We ran r2SCAN+rVV10 on Ga-doped polar orthorhombic ZrO2 (Pca2₁) with Ga on 6.25% of cation sites and charge-compensating vacancies on 1.56% of O sites (coherently strained (111) film, -1% biaxial, disorder represented by one Zr30Ga2O63 quasirandom cell, single ferroelectric domain, 1-axis long, 3-axis parallel to the fluorite-referenced polarization) (remark: not checked against measurements; the polar phase is strongly distorted) and found that its elastic constant C11 is 336 GPa, its elastic constant C22 is 394 GPa, its elastic constant C33 is 399 GPa, its elastic constant C23 is 135 GPa, its elastic constant C13 is 119 GPa and its elastic constant C12 is 139 GPa.
When the aqueous oxidation of the Si-H bond of Si(GeH3)2(SiH3)-H (a cluster model of SiGe) by HO2⁻ (3 further explicit waters, etchant at 1 mol/L, multistep oxidation) is calculated with ωB97M-V/C-PCM//B3LYP-D4 (remark: this method missed its lab check; the change with temperature is unreliable; probably too high, as this functional overestimates saddles with a long O-O bond), the log10 of the Eyring rate per bond in s⁻¹ (80 °C, 1 mol/L of etchant) is -1.7.
When MoOCl2⁺ formation from gaseous MoOCl3⁺ by neutral loss of Cl is calculated with ωB97M-V//ωB97X-D3(BJ) (remark: not checked against measurements), the dissociation energy at 0 K is 3.71 eV.
We ran HISS on an O vacancy with added NH near the interface of amorphous HfO2 on amorphous In2O3 (a-HfO2 side of interface 1, d = 1.0 Å) (remark: one site in one model; shallow levels aren't counted; the passivant doesn't stay bonded at the defect; its depth differs with its charge) and found that its stable charge with the Fermi level at the VBM of amorphous In2O3 is 4 e and its stable charge with the Fermi level at the CBM of amorphous In2O3 is 0.00 e.
We ran PBEsol ΔSCF on HSE06 geometries on the mean line of the regular Si atoms inside the 3C-SiC in a stack of SiO2 on 3C-SiC(001) (remark: one small model of the interface) and found that its core-level Si 2p binding energy (from the valence band maximum of 3C-SiC, calibrated to one measured line) is 99.73 eV.
We ran r²SCAN on Mg/Ta co-substituted AlN in the layered hexagonal phase, kept flat, with cation-site fractions of 8.33% and 4.17%, respectively (fully relaxed Al42Mg4Ta2N48 supercell, one special quasi-random structure) (remark: not checked against measurements) and found that its energy relative to the wurtzite phase is 174.6 meV per formula unit.
We ran RPBE on rescaled r2SCAN geometries on one additional Cl atom incorporated in an amorphous Ta36Si14N50 matrix (in one cell, at the most stable site, with nearby atoms Ta 2.62, Ta 2.82, Si 2.86, N 2.87, N 2.89, N 2.90, Ta 2.95, Ta 2.97, Ta 3.25 Å away, without zero-point energy) (remark: not checked against measurements; a most stable site has a host atom moved to another place, and a lower one may have been missed; a learned potential made the glass) and found that its solution energy at the most stable site (per atom, from Cl2 gas) is -0.15 eV.
We ran HSE06-D3(BJ)//r2SCAN+rVV10 with a CCSD(T) cluster correction on the reaction SiH2* → Si* + H2(g) (elimination from an adsorbed fragment; the group's H leaves with one of its own H atoms) bridging the two atoms of one dimer (Ge and Ge) on H-terminated Ge(001)-(2×1) except at the reaction site (in-plane supercell area 2.56 nm²) (remark: not checked against measurements; a higher saddle may lie on the way; the saddle covers only part of the step) and found that its activation barrier is 1.84 eV and its reverse barrier (from the adsorbed products) is 0.51 eV.
We ran HSE06 on interstitial nitrogen in wurtzite aluminum nitride in No. 186 (charge +2, spin 1/2, about C1 symmetry, nucleus: N with 1 N at 1.19 Å and 1 Al at 1.93 Å, part of the defect and with the most spin) and found that its isotropic ¹⁴N hyperfine coupling a is 20.7 MHz, its axial ¹⁴N hyperfine coupling b (A∥ = a + 2b) is 32.4 MHz, its quadrupole coupling eQVzz/h of ¹⁴N is 4.43 MHz, its field-gradient asymmetry η is 0.03, its net spin on the atom (in its Voronoi cell) is 0.573 electrons and its net s spin on the atom (in its PAW sphere) is 0.014 electrons.
When fluorine in an interstitial position in platinum dialuminide (PtAl2) in No. 225 (lowest-energy site, F coordinated by 2 Al and 1 Pt, relative to gas-phase F2) is calculated with RPBE on rescaled r2SCAN geometries (remark: not checked against measurements; a lower, broken-up form of the interstitial isn't counted), the solution energy (without zero-point energy) is -1.33 eV and the solution energy (with zero-point energy from r2SCAN) is -1.30 eV.
We ran transition-state theory on optB88-vdW//r2SCAN+rVV10 on the reaction O-H* + HfCl4 → O-HfCl3* + HCl at a full inhibitor layer of 2,2,6,6-tetramethyl-3,5-heptanedione (enol) (bound by Hthd + OH* → C11H19O2* + H2O; 1.4 per nm²), less one molecule per cell, on amorphous SiO2 with 4.1 OH per nm² (1.45 nm² cell, gas at 10 Pa) (remark: not checked against measurements; one patch of a glass that a learned potential made; the slab has a lower form; with estimated vibrations) and found that its log10 of the net rate per site in s⁻¹, ignoring competing reactions (150 °C) is 4.2, its log10 of the net rate per site in s⁻¹, ignoring competing reactions (250 °C) is 4.1 and its log10 of the net rate per site in s⁻¹, ignoring competing reactions (350 °C) is 4.1.
When interstitial H in amorphous Ga-Zn-O with an Ga/Zn atomic ratio of 1/1 (N = 162 atoms, sample 3, E_F − E_CBM = 0, with respect to ½H2) is calculated with r²SCAN (remark: a learned potential made the glass; the activation energy is too high, to judge by measurements), the lowest formation energy plus long-range migration barrier (charge +1) is 0.60 eV.
We ran ωB97M-V//r2SCAN+rVV10 with a CCSD(T) cluster correction on the reaction N-H* + InMe3 → N-InMe2* + CH4 (first ligand exchange) on β-Si3N4(0001) surface with 6.0 NH2/nm² and 6.0 NH/nm² (in-plane supercell area 1.50 nm²) (remark: not checked against measurements) and found that its adsorption energy before reaction (negative if bound) is -1.10 eV, its reaction energy (from the separated reactants to the separated products) is -0.85 eV, its reaction energy (from the separated reactants to the adsorbed products, before desorption) is -1.05 eV and its desorption energy of the gaseous product is 0.20 eV.
We ran PBEsol ΔSCF on r2SCAN+rVV10 geometries on a surface O atom (bonded to H and 2 Hf; donating an H bond to Br; 0.4 Å below the adsorbate-free surface's top heavy atom) beside reacted HBr (split into Br (on Hf) and H (on O)) on monoclinic HfO2(001) after amination, with bridge-bonded NH2 at 3.8 nm⁻² and bridge-bonded OH at 3.8 nm⁻² (surface coverage 0.95 nm⁻²) (remark: its lab check passed, but had no case like this; the surface is metastable, as it has a lower form; other products may be lower) and found that its core-level O 1s binding energy (from the vacuum level of the adsorbate-free surface, calibrated to one measured line) is 536.12 eV and its core-level O 1s binding-energy shift (relative to the substrate's own line) is 1.31 eV.
We ran HSE06 on r2SCAN geometries on a Ga atom (neighbours O at 1.83, 1.84, 1.89 and 1.92 Å; nearest metal Ga at 2.73 Å; 2.02 Å from the defect) at an O vacancy (charge +1; the missing O was bonded to 1 In and 2 Ga; nearest metals In at 1.7 Å, Ga at 2.0 Å, Ga at 2.0 Å, Ga at 3.6 Å and Ga at 3.8 Å) in amorphous In-Ga-Zn oxide (In:Ga:Zn = 1:2:1) (remark: not checked against measurements; a learned potential made the glass; this method's Ga and In couplings were 30 to 70% too small in two measured radicals; the isotropic part lacks core polarization; this form is never the stable one in HSE06) and found that its isotropic ⁶⁹Ga hyperfine coupling is 50.7 MHz, its principal ⁶⁹Ga hyperfine value (smallest in size) is 42.2 MHz, its principal ⁶⁹Ga hyperfine value (middle in size) is 44.6 MHz and its principal ⁶⁹Ga hyperfine value (largest in size) is 65.3 MHz.
When an O atom (bonded to 1 In and 2 Ga at 1.88 to 2.17 Å) in amorphous InGaZnO4 cooled from the melt at 270 K/ps (quenched sample no. 5, free of defects) is calculated with LAK on r2SCAN geometries (remark: such values missed their lab check; a learned potential made the glass), the quadrupole coupling C_Q of ¹⁷O is 4.50 MHz.
When CH2NH2* dissociation to CHNH2* + H* on the RhAl(110) surface exposing both Al and Rh is calculated with harmonic transition-state theory on RPBE//rev-vdW-DF2, the log10 of the forward rate constant in s⁻¹ (200 °C) is 6.3, the log10 of the forward rate constant in s⁻¹ (300 °C) is 7.4, the log10 of the forward rate constant in s⁻¹ (400 °C) is 8.2 and the log10 of the backward rate constant in s⁻¹ (300 °C, per site at unit coverages) is 5.6.
When a regular Ga-O bond near the interface of amorphous Al2O3 on amorphous In3GaZn2O8 (0.4 Å into the amorphous Al2O3 from interface 1, total charge 0, reaction: Ga-O + HF → Ga-F + H-O) is calculated with HSE06 (remark: one path at one site in one model; an end point may not be fully relaxed; not checked against measurements), the forward barrier is 0.20 eV, the reverse barrier is 0.06 eV and the reaction energy (final less initial state) is 0.14 eV.
We ran ωB97X-D3(BJ) on the product complex of the gas-phase protolysis RhCp(CO)2 + CH3OH → Rh(CH3O)(CO)2 + CpH (S = 0) and found that its entropy at 298 K and 1 bar relative to the separated reactants is -159.3 J/(mol K) and its total Hirshfeld charge on the first reactant's atoms is 0.28 e.
When one impact of a neutral 5 eV H atom on clean Si(100)-p(2×2) with buckled dimers (incident along the normal, on a line that passes 1.79 Å from Si at the top and 0.84 Å from Si 1.4 Å below the top, slab at 0 K, at the moment of the greatest force on the projectile) is calculated with r2SCAN molecular dynamics (remark: the total energy wasn't well conserved; one trajectory, not a mean), the kinetic energy of the projectile is 0.24 eV.
When the gas-phase reaction As(OEt)3 → AsH(OEt)2 + MeCHO is calculated with CCSD(T)//PBE0-D3(BJ) (remark: not checked against measurements), the reaction enthalpy at 298 K is 104.8 kJ/mol.
When an adlayer of CH3O on Si-terminated NiSi2(111) (1.15 nm² cell) is calculated with rev-vdW-DF2, the work function (6.1 per nm²) is 4.00 eV, the mean Bader charge per adsorbate (6.1 per nm²) is -0.80 e, the work function (6.9 per nm²) is 3.92 eV, the mean Bader charge per adsorbate (6.9 per nm²) is -0.80 e, the work function (7.8 per nm²) is 3.83 eV and the mean Bader charge per adsorbate (7.8 per nm²) is -0.80 e.
When an O atom (neighbours Ga at 1.86 Å (which has 5 O), Zn at 1.87 Å (4 O), In at 2.05 Å (5 O); 2.51 Å from the defect) at an O vacancy (charge +2; the missing O was bonded to 2 In and 2 Zn; nearest metals Zn at 2.2 Å, Zn at 2.4 Å, In at 2.5 Å, In at 2.7 Å and Ga at 2.9 Å) in amorphous In-Ga-Zn oxide (In:Ga:Zn = 2:1:1) (1 eV broadening, energy scale calibrated to ZnO's measured peak) is calculated with LAK with a full core hole on r2SCAN geometries (remark: such values missed their lab check; a learned potential made the glass; includes a lasting rearrangement of the glass), the onset of the O K-edge absorption (where the cross-section reaches 0.25 Mb) is 531.49 eV, the centroid of the O K-edge absorption (over 528 to 548 eV) is 538.95 eV, the peak energy of the O K-edge absorption (1st of 5 peaks) is 533.2 eV, the peak energy of the O K-edge absorption (2nd of 5 peaks) is 535.6 eV, the peak energy of the O K-edge absorption (3rd of 5 peaks) is 537.8 eV and the peak energy of the O K-edge absorption (4th of 5 peaks) is 541.8 eV.
We ran r²SCAN on NiAl (CsCl structure) Σ3 (111)[1-10] STGB containing Si substituted for Ni (solute coverage 3.52 atoms/nm²) and found that its shortest Si-Ni distance is 2.20 Å, its shortest Si-Al distance is 2.55 Å, its Bader charge of the Si solute is -1.24 e and its expansion normal to the boundary, relative to the clean one is 0.15 Å.